Calculated properties

With PBEsol+D3, we obtain for the (010) surface of Lu2Si2O7 (P21/c) (15.9 Å film) a VBM depth below vacuum of 6.6 eV. Calculations on the (001) facet of PbVO3Cl (Pnma, #62) (film thickness 3.6 Å) with r²SCAN yield a VBM depth below vacuum of 7.5 eV. Calculations on the (001) facet of IrPTe (Pbca, #61) (film thickness 6.1 Å) with PBEsol yield a VBM depth below vacuum of 5.1 eV. Calculations on a sheet of LaHBr2 (P63/mmc) (3 layers) with HSE06+D3 yield a VBM depth below vacuum of 7.8 eV. Calculations on the (11-20) facet of InGa4PAs4 (R3m, #160) (film thickness 4.0 Å) with HSE06 yield a VBM depth below vacuum of 5.7 eV. Calculations on the (010) facet of Sr4SbBr5 (C2/m, #12) (film thickness 4.6 Å) with HSE06 yield a VBM depth below vacuum of 4.6 eV. With HSEsol, we obtain for a 2D sheet of ZrPtSe4 (C2/m, #12) (1 monolayer) a VBM depth below vacuum of 5.7 eV. Calculations on a 2D sheet of antimony trisulfide with PBEsol yield a VBM depth below vacuum of 5.0 eV. With PBEsol, we obtain for the (11-20) facet of Cd2Zn3Se5 (R3m, #160) (film thickness 8.2 Å) a VBM depth below vacuum of 5.7 eV. Calculations on the (001) facet of pyrite-type zinc peroxide (film thickness 7.3 Å) with HSE12 yield a VBM depth below vacuum of 6.4 eV. With HISS+SOC, we obtain for the (11-20) surface of CdZn3S2Te2 (P3m1) (10.3 Å film) a VBM depth below vacuum of 5.9 eV. Calculations on a 2D sheet of HfZr3Se8 (R-3m, #166) (1 monolayer) with r2SCAN+D3(BJ) yield a VBM depth below vacuum of 6.0 eV. Calculations on the (100) surface of Al3B2As5 (I-4m2) (7.4 Å film) with HSE06 yield a VBM depth below vacuum of 5.2 eV. Calculations on a 2D sheet of Bi2S2Te (R-3m, #166) (thickness of 3 layers) with PBEsol+D3(BJ) yield a VBM depth below vacuum of 6.2 eV. Calculations on the (001) surface of BaAu2SiSe4 (I222) (4.1 Å film) with TM yield a VBM depth below vacuum of 5.4 eV. Calculations on the (010) facet of MgCd2SSe2 (Imm2, #44) (film thickness 12.6 Å) with PBEsol+D3(BJ) yield a VBM depth below vacuum of 6.0 eV. Calculations on the (100) surface of SnGe4Si (I-4m2) (6.1 Å film, hydrogen-capped) with r²SCAN yield a VBM depth below vacuum of 4.6 eV. Calculations on the (10-10) facet of CsKNaP (P-3m1, #164) (film thickness 9.0 Å) with HLE16 yield a VBM depth below vacuum of 1.9 eV. With HSEsol+SOC, we obtain for the (010) facet of AgBi2O3F (P21/m, #11) (film thickness 7.1 Å) a VBM depth below vacuum of 6.1 eV. With PBEsol, we obtain for the (110) facet of α-rubidium telluride (film thickness 9.4 Å) a VBM depth below vacuum of 3.2 eV. Experiment gives Rb2Te (phase not stated) an ionisation energy of 3.7 eV (photoemission threshold). With HSE06, we obtain for the (010) facet of ScIn4N5 (Cm, #8) (film thickness 5.3 Å) a VBM depth below vacuum of 5.2 eV. With HISS, we obtain for the (010) facet of SrCa4S5 (C2/m, #12) (film thickness 8.1 Å) a VBM depth below vacuum of 5.4 eV. With HSEsol, we obtain for the (010) facet of Pb2Cd2SnSe5 (R-3m, #166) (film thickness 8.4 Å) a VBM depth below vacuum of 5.1 eV. With LDA, we obtain for the (11-20) surface of Mg2SeTe (R-3m) (12.1 Å film) a VBM depth below vacuum of 4.8 eV.